Simulation summary

BaMn<sub>3</sub>(PO<sub>4</sub>)<sub>3</sub> (Imma) | r²SCAN+U and HSE06 | static k value: 9
BaMo<sub>2</sub>O<sub>5</sub>(SeO<sub>3</sub>)<sub>2</sub> (Cmc2<sub>1</sub>) | r2SCAN meta-GGA | static k value: 14
SrCa2CoF8 (P2/m) | r²SCAN+U and HSE06 | static k value: 15
SrNi<sub>2</sub>Fe(PO<sub>4</sub>)<sub>3</sub> (Imma) | r²SCAN+U and PBEsol+U | static k value: 9
VBr<sub>2</sub> (P-3m1) | r²SCAN+U+rVV10 and HSE06 | static k value: 5
K<sub>2</sub>V<sub>3</sub>O<sub>8</sub> fresnoite | r²SCAN+U and HSE06 | static k value: 9
MgNb2O6 (Pbcn) | r2SCAN meta-GGA | static k value: 22 [measured: static permittivity 21.4 (ceramic, microwave frequency)]
CuZnCoF<sub>6</sub> (C2/c) | r²SCAN+U and HSE06 | static k value: 7
ZnCrRhO<sub>4</sub> (Imma) | r²SCAN+U and HSE06 | static k value: 9
Sr4BiPO (I4mm) | r²SCAN and r²SCAN+rVV10 | static k value: 21
Ba<sub>3</sub>SrSn<sub>4</sub>O<sub>12</sub> (Pmmm) | r2SCAN meta-GGA | static k value: 23
Li5Pt2H9 (I4/mcm) | r2SCAN meta-GGA | static k value: 22